Simulation summary

Crystal; Symmetry; System; Functional; Remark; Isotropic ⁵³Cr hyperfine coupling constant [MHz]; ⁵³Cr dipolar hyperfine coupling A_dip (A∥ = A_iso + 2A_dip) [MHz]
diamond cubic Si; Fd-3m; defect pair of Cr at an interstitial site and substitutional B, charge 0, spin 5/2, about C3v symmetry, nucleus: Cr with 1 B at 2.25 Å and 9 Si at 2.47 to 2.79 Å, part of the defect and with the most spin; DD-PBE0 on HSE06 geometries; "transition-metal guests' couplings missed their lab check; the orbital term is left out, and may be large"; 14.1; 0.18